Calculated properties

We ran DFT-PBEsol on Ti3Co [Immm] (+3% shear strain between [100] and [001]) and found that its lowest optical phonon frequency at Γ (imaginary shown as negative) is 145.1 cm^-1.
When As2 H3 Li3 [Pm, no. 6] is calculated with DFT (r2SCAN), the lowest optical phonon frequency at Γ (imaginary shown as negative) is -210.4 cm^-1, the ε_∞ (isotropic average) is 4.397 and the n_avg (long-wavelength limit, mean over directions) is 2.097.
When I2 Rb1 [C2/m, no. 12] is calculated with DFT (r2SCAN), the lowest optical phonon frequency at Γ (imaginary shown as negative) is 16.69 cm^-1, the ε_∞ (isotropic average) is 4.200 and the n_avg (long-wavelength limit, mean over directions) is 2.050.
We ran PET-OMat-S (machine-learned potential) on Mo3 Nb5 [P4/mmm, no. 123] and found that its lowest optical phonon frequency at Γ (imaginary shown as negative) is 48.45 cm^-1.
When AlInGaBAs4 [Pm] (at 1.5 GPa) is calculated with PET-OMat-S (machine-learned potential), the lowest optical phonon frequency at Γ (imaginary shown as negative) is 54.85 cm^-1.
When Ca3 Lu2 Ni6 Y1 [Cmmm, no. 65] (in the unit cell of Ca3YLu2Rh6) is calculated with DFT-PBEsol, the lowest optical phonon frequency at Γ (imaginary shown as negative) is 58.39 cm^-1.
We ran DFT (r2SCAN) on K2 O4 Rb1 Re1 [I-4, no. 82] (under an applied pressure of 15 GPa) and found that its lowest optical phonon frequency at Γ (imaginary shown as negative) is 103.8 cm^-1, its ε_∞ (isotropic average) is 3.429, its n_avg (long-wavelength limit, mean over directions) is 1.852 and its birefringence n_∥ − n_⊥ relative to the optic axis is -0.141.
When Pd2 Ru1 Sc3 [P4/mmm, no. 123] is calculated with MACE-MPA-0 (machine-learned potential), the lowest optical phonon frequency at Γ (imaginary shown as negative) is 80.34 cm^-1.